r2SCAN+rVV10 gives Zn and Si co-doped wurtzite AlN (25% and 25% of cation sites, respectively) (zero stress, one Al24Zn12Si12N48 special quasirandom structure (SQS), single-domain) a clamped-ion piezoelectric coefficient e33 of -0.62 C m⁻², an e33^int of 1.71 C m⁻² and a clamped-ion elastic stiffness C33 of 500 GPa.

ωB97M-V//ωB97X-D3(BJ) predicts that the gas-phase dissociative ionization e⁻ + SnCl3(OCH2CF3) → SnCl3 + OCH2CF3⁺ (rearranged) + 2 e⁻ (remark: not checked against measurements) has a minimum energy thermochemically required for the reaction at 0 K of 10.93 eV.

rev-vdW-DF2 predicts that SiF/C54-TiSi2(111) (Si-terminated, Si precoverage 17.6 nm⁻²) (in-plane cell area 1.36 nm²) (remark: this method missed its lab check on clean surfaces; the surface itself rearranges; the layer rearranges into a lower form than its reference; the layer has a lower arrangement that the search missed; the search may have missed a lower arrangement of the layer) has a formation energy taking HF(g), SiH4(g) and H2(g) as reference states of -1.65 eV.

PBE0-D3(BJ) predicts that gaseous Rh(MeCp)(CO)2 has a μ of 3.10 D, an E_HOMO of -5.96 eV, a computed HOMO-LUMO separation of 4.92 eV, a ZPVE of 338.6 kJ/mol, a S°(298 K) of 437 J/(mol K) and a harmonic vibrational frequency of the most intense IR band of 2140 cm⁻¹.

r2SCAN+rVV10//rev-vdW-DF2 predicts that HCOOH* dissociation into HCO* and OH* on Ru(10-11) (remark: not checked against measurements) has a reaction energy E_rxn, non-interacting separate adsorbates of -1.23 eV.

r2SCAN+rVV10//PBE0-D3(BJ) gives the gas-phase reaction Cu2Cl2 → 2 CuCl (remark: not checked against measurements) a heat of dissociation at 298 K of 228.2 kJ/mol.

ωB97M-V//ωB97X-D3(BJ) gives gaseous MnS (name: manganese monosulfide) (remark: spin-contaminated) an energy of the relaxed cation relative to the cation at the neutral geometry of -0.08 eV.

LAK on r2SCAN geometries predicts that an In atom (bonded to 5 O; to 6 O without the defect; 2.48 Å from the defect) at an O vacancy (charge +2; the missing O was bonded to 2 In, 1 Ga and 1 Zn; nearest metals In at 2.4 Å, In at 2.5 Å, Zn at 2.6 Å, Ga at 2.8 Å and Zn at 2.9 Å) in amorphous mixed oxide of indium, gallium and zinc in the atomic proportions 2:1:3 (remark: such values missed their lab check, which had only other elements; a learned potential made the glass) has a nuclear quadrupole interaction constant C_Q(¹¹⁵In) of -224 MHz.